According to optB88-vdW//r2SCAN+rVV10, the reaction C4H9S* + H2O → BuSH + OH* at a full inhibitor layer of butanethiol (bound by BuSH → C4H9S* + ½ H2; 5.6 per nm²) on pristine TiN(100) (1.78 nm² periodic slab model) (remark: r2SCAN+rVV10 missed its lab check on layers' densities and losses; includes a rearrangement of the surface) has an activation barrier relative to the adsorbed state of 0.09 eV.
At the LC-ωPBE-D3(BJ)/SMD//B3LYP-D4 with no outer waters level, the aqueous conversion of [NbO(OH)(H2O)4]²⁺ (distorted octahedral, singlet) to [NbO(OH)(H2O)5]²⁺ (pentagonal bipyramidal, singlet) (balanced by liquid water) (remark: not checked against measurements) shows a standard-state Gibbs free energy change (25 °C) of 19.2 kJ/mol.
According to HSE06 hybrid DFT, O vacancy in the vicinity of the a-InGaZnO4/a-Al2O3 interface (mixed Al/In coordination (2 Al, 1 In), 2.0 Å inside a-Al2O3 from interface 1, EF at the top of the a-InGaZnO4 valence band, μ set by molecular O2) (remark: one site in one model; a lower structure may be missing; not checked against measurements) has a ΔEf, charge state +2 of -1.11 eV.
According to HSE06 on r2SCAN geometries, an O atom (bonded to 2 In and 1 Zn at 1.96 to 2.08 Å) in amorphous oxide with a metal composition of In:Ga:Zn = 4:2:3 (undefected host, quenched structure no. 5) (remark: such values missed their lab check; a learned potential made the glass) has a ¹⁷O quadrupole coupling constant (C_Q) of 3.93 MHz.
At the transition-state theory on optB88-vdW//r2SCAN+rVV10 level, SnCl4 adsorbed on amorphous Si2N2O surface terminated with 1.7 NH2, 3.4 OH and 3.4 NH groups per nm² (surface cell area 1.18 nm², p = 10 Pa) (remark: not checked against measurements; one patch of a glass that a learned potential made; the slab has a lower form) shows a log10 of the equilibrium fractional coverage by the intact molecule at 250 °C, ignoring reactions of -3.1.
According to r2SCAN + harmonic transition-state theory, near-interface trivalent silicon (two Si back bonds, one O back bond), HfO2/SiO2 bilayer on Si(001) (0.6 Å into the Si from interface 1, the upper (001) face of Si against SiO2, total charge 0, reaction: Si-H → H in one of that atom's back bonds) (remark: one path at one site in one model; only H's modes are counted, with one too many at the saddle; no tunnelling; the same calculation in HSE06 missed its lab check) has a deuterium kinetic isotope effect (kH/kD) on the forward rate constant at 125 °C of 1.3 and a deuterium kinetic isotope effect (kH/kD) on the forward rate constant at 400 °C of 1.1.
According to transition-state theory on rev-vdW-DF2//r2SCAN+rVV10, the reaction N-H* + Ru(dmpd)2 → N-Ru(dmpd)* + Hdmpd (Ru(dmpd)2 = bis(2,4-dimethylpentadienyl)ruthenium) on amorphous Si3N4 with 4.3 NH2 and 4.3 NH per nm² (1.16 nm² cell, gas at 10 Pa) (remark: not checked against measurements; its edge-sharing tetrahedra may be unusually reactive; one patch of a glass that a learned potential made; the slab has a lower form) has an Ea for desorption of the gaseous product (Arrhenius, 250 °C) of 1.22 eV and a base-10 logarithm of the product desorption rate constant in s⁻¹ at 250 °C of 8.6.
At the HSE06 on r2SCAN+rVV10 geometries level, polar orthorhombic (Pca21) ZrO2 with Ca on 6.25% of the cation sites and compensating vacancies on 3.12% of the O sites (stress-free, one quasi-random Zr30Ca2O62 cell, uniform polarization reversal through the tetragonal structure) (remark: not checked against measurements; the polar phase is strongly distorted; the tetragonal structure is distorted; the reversed state isn't stable) shows a ΔE‡ to reach the t phase of 6.9 meV per formula unit.
At the BEEF-vdW on rescaled rev-vdW-DF2 geometries level, atomic H on the Ir(100) surface (1.7 H atoms/nm², most stable site) (remark: the same calculation in rev-vdW-DF2 missed its lab check on pure metals; the real surface reconstructs, unlike this one; not fully relaxed) shows a dissociative adsorption energy of gaseous H2 per H atom (negative for exothermic adsorption) of -0.45 eV.
According to scalar-relativistic LDA, an isolated pair of neutral Cu and Sn atoms (lowest electronic state found, spin-unrestricted) (remark: unlike r2SCAN's) has a net unpaired electron count at an internuclear distance of 1.5 Å of 1.
According to HSE06-D3(BJ)//r2SCAN+rVV10, the reaction H* + H* → H2(g) (recombinative desorption) at two top atoms that surface each other across a trough (Al-H and N-H) on otherwise clean AlN(10-10) surface (1.23 nm² simulation cell) (remark: not checked against measurements) has an energy of reaction to the separated products of 1.47 eV, an E_rxn, adsorbed final state, no desorption of 1.15 eV and a desorption energy of the gaseous product of 0.31 eV.
At the HSE06 + Boltzmann transport with a constant relaxation time level, Na3AgIn2 (Fd-3m) (r2SCAN structure) (remark: the same calculation in r2SCAN missed its lab check on Hall coefficients for a constant mean free path; may not be converged) shows an ordinary Hall coefficient for ωcτ ≪ 1 at 295 K (RH < 0 for electrons) of 19.9 ×10⁻¹⁰ m³/C.